DFT results

KBrF6 (space group F-43m) / PBE0 / magnetic moment 0.00 μB/atom
tetragonal TiGaAlGe (space group I-4m2) / DFT-r2SCAN / magnetic moment 0.00 μB/atom